{"compound": "Ge(OH)3–SiH3 + H2O (aqueous Ge–Si cleavage, SiGe cluster model)", "system": "competing direct path, no adduct formed, not the lowest path found, 3 extra explicit waters, pure water", "method": "ωB97M-V/C-PCM//B3LYP-D4", "remark": "this method missed its lab check; ωB97M-V's barriers for Ge and SiGe are far above those from measured etch rates", "activation free energy at 25 °C (largest rise from the reactants or any earlier minimum) [kJ mol⁻¹]": 182.5}
{"compound": "aqueous Si-Sn scission with OH⁻ as the etching species (SiH2(OH)-SnH3 cluster for SiGeSn)", "system": "with 3 extra explicit water molecules and 1 M etchant, via a direct route with no adduct, other than the lowest route identified", "method": "ωB97M-V/SMD//B3LYP-D4", "remark": "this method missed its lab check", "activation free energy at 25 °C (largest rise from the reactants or any earlier minimum) [kJ mol⁻¹]": 57.6}
{"compound": "Si–C scission (cluster: Si(OSiH3)2(OH)-CH3, model for: low-k SiCOH, etchant: aq. F⁻)", "system": "microsolvated by 3 extra waters, 1 mol/L etchant, associative route", "method": "ωB97M-V/C-PCM//B3LYP-D4", "remark": "this method missed its lab check", "activation free energy at 25 °C (largest rise from the reactants or any earlier minimum) [kJ mol⁻¹]": 164.2, "log₁₀(k_TST/s⁻¹) per bond (25 °C, [etchant] = 1 M)": -16.0}
{"compound": "breaking of the W-O bond in a cluster model of WO3, WO2(OH)-OWO2OH, by aqueous H2O2 along a pathway that preserves the latter's O-O bond", "system": "3 added explicit waters, c(etchant) = 1 mol/L, via initial addition of the new group to the metal", "method": "LC-ωPBE-D3(BJ)/SMD//B3LYP-D4", "remark": "this method missed its lab check; a lower path may exist; the metal has fewer neighbors than in many solids, so may react far more easily than its film; the metal may hold too few waters; ωB97M-V's barriers on metals are below measured ones; forms with a further bridge, which can be much lower, were left out", "activation free energy at 25 °C (largest rise from the reactants or any earlier minimum) [kJ mol⁻¹]": 63.3, "log₁₀(k_TST/s⁻¹) per bond (25 °C, [etchant] = 1 M)": 1.7}
{"compound": "aqueous cleavage of the Si-O bond of Si(OSiH3)2(CH3)-OSiH3 (a cluster model of a low-k organosilicate) by water (helped by F⁻)", "system": "with 3 extra explicit water molecules and 1 M etchant, via a direct route with no adduct, other than the lowest route identified", "method": "PBE0-D3(BJ)/SMD//B3LYP-D4", "remark": "this method missed its lab check", "activation free energy at 25 °C (largest rise from the reactants or any earlier minimum) [kJ mol⁻¹]": 117.1}
{"compound": "aqueous cleavage of the Si-O bond of Si(OSiH3)2(OH)-OSiH3 (a cluster model of SiO2) by water (helped by acetic acid)", "system": "microsolvated by 3 extra waters, 1 mol/L etchant, associative route", "method": "ωB97M-V/SMD//B3LYP-D4", "remark": "this method missed its lab check", "activation free energy at 25 °C (largest rise from the reactants or any earlier minimum) [kJ mol⁻¹]": 85.9, "log₁₀(k_TST/s⁻¹) per bond (25 °C, [etchant] = 1 M)": -2.3, "log_10 of the per-bond second-order Eyring rate constant (M⁻¹ s⁻¹) at 25 °C in the dilute limit": -2.3}
{"compound": "cleavage of the Ge–O bond by HCl in water for the Ge(OH)3-OSi(OH)3 cluster model of oxidized SiGe", "system": "1 M pre-complexed etchant, +3 explicit H2O, associative route", "method": "LC-ωPBE-D3(BJ)/SMD//B3LYP-D4", "remark": "this method missed its lab check", "activation free energy at 25 °C (largest rise from the reactants or any earlier minimum) [kJ mol⁻¹]": 30.4, "log₁₀(k_TST/s⁻¹) per bond (25 °C, [preassociated etchant] = 1 M)": 7.5}
{"compound": "aqueous peracetic acid oxidation of the Ge-Si bond in a Ge(OSiH3)(SiH3)2-SiH3 cluster representing SiGe with a native oxide layer", "system": "extra explicit H2O: 3, etchant: 1 mol/L, reaction type: multistep oxidation", "method": "ωB97M-V/SMD//B3LYP-D4", "remark": "this method missed its lab check; ωB97M-V's barriers for Ge and SiGe are far above those from measured etch rates", "activation free energy at 25 °C (largest rise from the reactants or any earlier minimum) [kJ mol⁻¹]": 84.4, "log₁₀(k_TST/s⁻¹) per bond (25 °C, [etchant] = 1 M)": -2.0, "log_10 of the per-bond second-order Eyring rate constant (M⁻¹ s⁻¹) at 25 °C in the dilute limit": -2.0}
{"compound": "cleavage of the Ge–Ge bond in GeH(GeH3)(OH)-GeH3 (Ge cluster model) by HF in aqueous solution", "system": "3 extra explicit H2O, [etchant] = 1 M, direct route, no adduct", "method": "PBE0-D3(BJ)/SMD//B3LYP-D4", "remark": "this method missed its lab check; ωB97M-V's barriers for Ge and SiGe are far above those from measured etch rates", "activation free energy at 25 °C (largest rise from the reactants or any earlier minimum) [kJ mol⁻¹]": 135.8, "log₁₀(k_TST/s⁻¹) per bond (25 °C, [etchant] = 1 M)": -11.0}
{"compound": "the aqueous cleavage of the Ge-Si bond of Ge(OSiH3)3-SiH3 (a cluster model of SiGe under its native oxide) by water", "system": "3 further explicit waters, in pure water, an alternative to the lowest path found, associative path", "method": "r²SCAN-D4/SMD//B3LYP-D4", "remark": "this method missed its lab check; ωB97M-V's barriers for Ge and SiGe are far above those from measured etch rates", "activation free energy at 25 °C (largest rise from the reactants or any earlier minimum) [kJ mol⁻¹]": 175.3}
{"compound": "HCl-induced splitting of Ge(OH)F2-OGe(OH)3 (GeO2 model cluster) at its Ge–O bond under aqueous conditions", "system": "3 additional explicit water molecules, 1 M preassociated etchant, alternative associative pathway, not the lowest path found", "method": "PBE0-D3(BJ)/SMD//B3LYP-D4", "remark": "this method missed its lab check", "activation free energy at 25 °C (largest rise from the reactants or any earlier minimum) [kJ mol⁻¹]": 31.1}
{"compound": "acid hydrolysis of the Si–O bond in SiF3-OGe(OH)3 (a cluster model of SiGe oxide) with aqueous H3O⁺", "system": "microsolvated by 3 extra waters, 1 mol/L etchant, associative route", "method": "r²SCAN-D4/SMD//B3LYP-D4", "remark": "this method missed its lab check; probably too high, as the hydronium must stay beside the bond", "activation free energy at 25 °C (largest rise from the reactants or any earlier minimum) [kJ mol⁻¹]": 54.4, "log₁₀(k_TST/s⁻¹) per bond (25 °C, [etchant] = 1 M)": 3.3}
{"compound": "Si–H oxidation in Si(GeH3)2(SiH3)–H (SiGe cluster model) by H2O2(aq)", "system": "with 3 extra explicit solvent waters and 1 molar etchant, an alternative (concerted oxidation) to the lowest-lying pathway found", "method": "r²SCAN-D4/SMD//B3LYP-D4", "remark": "this method missed its lab check", "activation free energy at 25 °C (largest rise from the reactants or any earlier minimum) [kJ mol⁻¹]": 98.0}
{"compound": "the aqueous cleavage of the Si-H bond of SiH(GeH3)F-H (a cluster model of SiGe) by OH⁻", "system": "3 further explicit waters, etchant at 1 mol/L, an alternative to the lowest path found, associative path", "method": "DLPNO-CCSD(T)/CBS//B3LYP-D4 plus ωB97M-V/SMD solvation", "remark": "this method missed its lab check; rough, as a constrained structure stands in for a saddle", "activation free energy at 25 °C (largest rise from the reactants or any earlier minimum) [kJ mol⁻¹]": 63.2}
{"compound": "wet-etch step in which aqueous HF2⁻ breaks the Ge-Si bond of Ge(OSiH3)3-SiH3 (cluster model for SiGe with native oxide on top)", "system": "with 3 extra explicit water molecules and 1 M etchant, via an associative route other than the lowest route identified", "method": "PBE0-D3(BJ)/SMD//B3LYP-D4", "remark": "this method missed its lab check; ωB97M-V's barriers for Ge and SiGe are far above those from measured etch rates", "activation free energy at 25 °C (largest rise from the reactants or any earlier minimum) [kJ mol⁻¹]": 173.7}
{"compound": "Si–C cleavage reaction Si(OH)3–CH3 + F⁻ + NH4⁺ in water (cluster model of low-k OSG)", "system": "3 further explicit waters, etchant at 1 mol/L, its parts already together, an alternative to the lowest path found, dissociative path", "method": "DLPNO-CCSD(T)/CBS//B3LYP-D4 plus ωB97M-V/SMD solvation", "remark": "this method missed its lab check; rough, as a constrained structure stands in for a saddle", "activation free energy at 25 °C (largest rise from the reactants or any earlier minimum) [kJ mol⁻¹]": 207.9}